When Cd3PFI2 (Pm) is calculated with PBEsol, the incompressibility is 21 GPa.
We ran MACE-MPA-0 (machine-learned potential) on LaTaSbO (P4/nmm) and found that its incompressibility is 105 GPa.
When BaCaAu2Ag2 intermetallic (P-3m1) is calculated with PBEsol, the incompressibility is 55 GPa.
We ran PET-OMAD-S (machine-learned potential) on Mg6Ir2Au intermetallic (P-3m1) and found that its incompressibility is 81 GPa.
We ran rigid-ion Morse (force field) on CaBaGe4O10 (P1) (remark: doubtful) and found that its incompressibility is 141 GPa.
We ran MACE-MPA-0 (machine-learned potential) on HfV4 (C2/m) (remark: doubtful: it relaxed to a cell whose proportions differ from the given one's by over 8%) and found that its incompressibility is 118 GPa.
When HfTiCu4In2 (P4/mmm) is calculated with HSE06, the incompressibility is 126 GPa.
We ran PBEsol on Ca2LiAsO (P4/mmm) and found that its incompressibility is 68 GPa.
We ran r2SCAN on Sc6Ga2O (Fm-3m) and found that its incompressibility is 86 GPa.
When BaCaZn2Ge2 (barium calcium zinc germanide) (P-3m1) is calculated with PBEsol, the incompressibility is 49 GPa.
When AlGa2PAs2 (I-4m2) is calculated with PET-MAD-S 1.6 (machine-learned potential), the incompressibility is 69 GPa.
We ran PET-OMat-S (machine-learned potential) on Al3Ni2Pt2Co4Si (Fmm2) and found that its incompressibility is 143 GPa.